intermetallic ScRhAgAu in Pmmm by r²SCAN+SOC → energy of formation -0.61 eV per atom
Na4Br3Cl in Amm2 by HSE → energy of formation -1.73 eV per atom
BeZnIBr3 in P1 by PBEsol+D3(BJ) (remark: doubtful: it includes the strain energy of another functional's geometry) → energy of formation -1.05 eV per atom
Hf2NbC2N in I4mm by PET-OMAD-S (machine-learned potential) → energy of formation -1.23 eV per atom
barium niobium nickel arsenide BaNbNiAs2 in I-4m2 by rSCAN (remark: doubtful: it includes the strain energy of another functional's geometry) → energy of formation -0.83 eV per atom
intermetallic ZrSc3Fe2Pd2 in I4mm by vdW-DF-cx (remark: doubtful: it includes the strain energy of another functional's geometry) → energy of formation -0.55 eV per atom
Sc2RuZn2 in I4/mmm by r²SCAN → energy of formation -0.48 eV per atom
PrSeF in P4/nmm by mBEEF (remark: doubtful: it includes the strain energy of another functional's geometry) → energy of formation -3.09 eV per atom
tungsten cobalt phosphide WCoP in P-62m by GGA-PBEsol → energy of formation -0.56 eV per atom
Si4Ge3Sn in R3m by r²SCAN+SOC → energy of formation 0.08 eV per atom
WC-type TaC in P-6m2 by GGA-PBEsol → energy of formation -0.24 eV per atom [experiment: TaC (Fm-3m): formation enthalpy = -144.1 kJ/mol (298 K)]
Ta4GeSn3 in Cm by GGA-PBEsol → energy of formation 0.15 eV per atom
chalcopyrite CuAlSe2 in I-42d by r²SCAN → energy of formation -0.76 eV per atom
Ga4PAs2Sb in P-42m by PBEsol+D3 (remark: doubtful: it includes the strain energy of another functional's geometry) → energy of formation -0.25 eV per atom
RbScS2O8 in P-3m1 by SevenNet-0 (machine-learned potential) → energy of formation -2.09 eV per atom
titanium indium boride Ti2InB2 in Cmmm by r²SCAN+SOC → energy of formation -0.70 eV per atom